1. BiGaO3 (R-3, #148): DD-RSH-CAM calculated largest eigenvalue gap in the neighborhood of the Fermi level 5.254 eV, calculated energy gap between occupied and unoccupied states 5.254 eV
2. PdAu6In2 (010) surface (C2/m, #12), 4.1 Å film: DFT-PBEsol (remark: doubtful: the cells may differ in a second way, such as a distortion that only some of them made, so their differences needn't come from the stated change) electronic density of states near the Fermi level (within about 0.2 eV) 0.266 states/eV per atom
3. HfNbInC (P-3m1, #164): DFT-r2SCAN cell parameter a 3.247 Å, cell length c 14.61 Å
4. VSe2 (Cmce, #64), nanosheet, 2 layers: r2SCAN+D3(BJ) VBM depth below vacuum 5.60 eV
5. Y2HfZrN4 (P2/m), neutral Hf-on-Zr antisite, 64-atom cell: r2SCAN+SOC (remark: doubtful) electronic density of states near the Fermi level (within about 0.4 eV) 0.261 states/eV per atom
6. rhombohedral Ni3Se2: HSEsol calculated energy band gap 0.00 eV
7. Zr6MnSn2 (P-62m): r2SCAN+SOC electronic density of states near the Fermi level (within about 0.4 eV) 0.960 states/eV per atom
8. A15 Mo3Pt, silicon-on-platinum substitution (Si_Pt), 1 in 8: DFT-r2SCAN cell parameter a 4.973 Å, doped-site bond distance d_avg, averaged over the 12 nearest neighbours 2.733 Å, lattice volume change on a per-atom basis -0.689 %